First-principles data

When CdInAsS(10-14) surface (R3m) is calculated with r2SCAN+rVV10, the surface energy is 0.8 J/m2. We ran r2SCAN+rVV10 on HfSe (P-6m2) and found that its formation energy is -1.4 eV/atom.